First-principles data

| Formula | Symmetry | System | Functional | Remark | Result |
|---|---|---|---|---|---|
| Al6Co8Y9Lu | No. 6 | - | r2SCAN meta-GGA | - | elastic shear modulus 38 GPa; Young's modulus of elasticity 96 GPa |
| BiSr3O | No. 221 | - | r2SCAN+rVV10 | - | surface energy of the most stable facet and termination 0.37 J m⁻²; WF of the most easily formed facet in its most stable termination 2.89 eV |
| HfGe(111) | No. 63 | - | r2SCAN meta-GGA | on (111), nearest to Ge and Hf | dissociative adsorption barrier of gas-phase NH3 (r2SCAN) 0.08 eV; r²SCAN barrier height ΔE‡ for dissociating adsorbed NH3 1.17 eV; r2SCAN TS energy for NH3 dissociation relative to the gas-phase molecule and clean surface 0.08 eV; r2SCAN dissociative adsorption energy of NH3 (adjacent fragments) -0.30 eV |
| LuSi | Pnma | - | r2SCAN meta-GGA | - | compression modulus 101 GPa |
| WScC2(101) | No. 62 | - | r2SCAN meta-GGA | - | E_vac − EF 2.77 eV |
| RhSb | No. 62 | - | r2SCAN meta-GGA | - | E_form -0.52 eV per atom |
| GaScTeO6 | No. 102 | - | r2SCAN+rVV10 | - | compression modulus 205 GPa |
| TaI2Cl2 | No. 71 | - | HSE06 with spin-orbit coupling | - | calculated band-gap energy 1.93 eV |
| Ti9Al2Ni4O25 | No. 11 | - | r2SCAN meta-GGA | - | V/N 11.0 Å³ per atom |
| chalcopyrite In0.5Al0.5As | No. 122 | - | HSE06 with spin-orbit coupling | - | calculated band-gap energy 1.47 eV |
| PtBa2 | No. 164 | face: (0 0 1) | a learned potential, on slabs that it relaxed and DFT didn't | - | Wulff-averaged surface energy from slabs optimized by a machine learning interatomic potential without DFT relaxation 0.39 J m⁻²; relative area of the predominant {hkl} family on the equilibrium crystal shape (ECS), from MLIP-optimized slabs without DFT reoptimization 41 %; flatness of the equilibrium crystal shape from slabs relaxed with a machine-learning potential rather than DFT 2.09; elongation of the equilibrium crystal shape from slabs relaxed with a machine-learned potential rather than DFT 1; equilibrium morphology sphericity (slabs optimised by ML potential, not by DFT) 0.83; area fraction of {001} facets in the Wulff shape (MLIP-relaxed slabs, no DFT relaxation) 41 % |
| RuZnP2O7 | No. 14 | - | r2SCAN+rVV10 | - | net magnetization 0.00 μB per atom |